Simulation summary

Crystal & Symmetry & Case & Functional & Result \\
\hline
Sc3Cu4Sn2 & P31m, no. 157 & Pt at the Cu position (PtCu) (9-fold site), substitution level 1/12 & DFT (r2SCAN) & a-axis lattice constant 6.680 Å; lattice parameter c 4.192 Å; average nearest-neighbor distance at the 9-coordinate dopant site 2.649 Å; relative change in mean atomic volume 1.120 % \\
Ca3RhSn3 & C2/m, no. 12 & - & DFT (r2SCAN) & a-axis lattice constant 11.29 Å; b 4.630 Å; lattice parameter c 15.22 Å; ρ_calc 5.131 g/cc; mean NN distance 2.926 Å; angle between the a and c axes of the conventional cell 109.5 degrees \\
LuPtAs & P63/mmc, no. 194 & Au at the Pt position (AuPt), substitution level 1/12 & DFT (r2SCAN) & a-axis lattice constant 4.235 Å; lattice parameter c 14.97 Å; average nearest-neighbor distance at the 3-coordinate dopant site 2.549 Å; relative change in mean atomic volume 0.379 % \\
NaLi4NBr2 & R-3m & - & hybrid DFT (HSE06) & a-axis lattice constant 3.813 Å; lattice parameter c 31.45 Å; ρ_calc 2.824 g/cc; mean NN distance 2.283 Å; shortest nearest-neighbor distance 1.884 Å \\